Compound  Case  Functional  Remark  Result
O vacancy near an interface of the HfO2/SiO2/Si(110) stack  SiO2 side of interface 1 between the upper Si(110) surface and amorphous SiO2, depth 0.2 Å, site coordinated to 2 Si  HSE06  one site in one model; a metastable level; not converged with the cell's size; this method missed its lab check  vertical transition level relative to the Si valence band maximum, q = +2 → +1 0.42 eV; lattice relaxation energy following the vertical +2 → +1 transition 0.22 eV; vertical transition level relative to the Si valence band maximum, q = +1 → +2 -0.08 eV; lattice relaxation energy following the vertical +1 → +2 transition 0.28 eV; total mass-weighted displacement, +2/+1 2.7 amu^½ Å
As on Si's site near the interface of SiO2 on Si(001) (model 3)  distance to interface 2 = 1.6 Å, in a-SiO2, O coordination number 4  HSE06  one site in one model; not converged with the cell's size; this method missed its lab check; includes rebonding  vertical transition level relative to the Si valence band maximum, q = +1 → 0 1.09 eV; lattice relaxation energy following the vertical +1 → 0 transition 0.56 eV; vertical transition level relative to the Si valence band maximum, q = 0 → +1 -0.10 eV; lattice relaxation energy following the vertical 0 → +1 transition 0.62 eV; total mass-weighted displacement, +1/0 9.5 amu^½ Å